## WZrSe₄ (tungsten zirconium selenide) [P3m1]
vdW-DF-cx results
remark: doubtful: it includes the strain energy of another functional's geometry
energy of formation: -0.7 eV per atom

## InAlPAs [Pmm2], +2.4% (001) biaxial strain
DFT-PBEsol results
calculated band gap: 0.7 eV

## TiSO5 [Pnma], +3% shear strain between [100] and [001]
DFT (LDA) results
remark: doubtful
mean electron mass: 1.03 electron masses

## Au4CoIn2Sn [Pmm2]
DFT-PBEsol results
net moment: 0.2 μB per atom

## L12 TiRh₃
LAK results
density of states within about 0.2 eV of the Fermi level: 0.845 states/eV per atom
mean Fermi velocity: 4.288 10⁵ m/s

## Pb2ZnSeTe2 [P3m1]
DFT-PBE results
calculated band gap: 0.5 eV

## Sc₂GaAl₃N₆ (scandium gallium aluminum nitride) [Cm], -2% (100) biaxial strain
DFT-PBE results
volume: 10 Å³ per atom

## molybdenum (Mo), relaxed from Fmmm
DFT-PBEsol results
density: 10.39 g/cm³
mean distance to the nearest neighbour: 2.710 Å
lattice constant a: 3.130 Å
shortest distance from Mo to another atom: 2.710 Å
experiment: density = 10.2 g/cm³ (cubic), a = 3.147 Å (bcc, 298 K)

## LiTaN₂ (lithium tantalum nitride) [R-3m]
MACE-MPA-0+D3(BJ) (machine-learned potential) results
lowest optical phonon at the zone centre (negative if imaginary): -190.3 cm⁻¹

## TaNbW2 [P2/m]
DFT-PBE results
shortest distance from Ta to its first shell of neighbours: 2.802 Å
longest distance from Ta to its first shell of neighbours: 2.811 Å

## wurtzite SiGe
DFT (LDA) results
elastic constant C13: 32.13 GPa
elastic constant C33: 198.8 GPa
elastic constant C44: 46.03 GPa
Poisson's ratio (Hill average): 0.223
Vickers hardness (empirical estimate): 8.822 GPa
longitudinal speed of sound in a polycrystal: 6.400 km/s

## La₂Y₃LuO₉ (lanthanum yttrium lutetium oxide) [Cm], -1% (100) biaxial strain
DFT-PBE results
longest distance from La to its first shell of neighbours: 2.840 Å
strain normal to the (100) plane: 1.095 %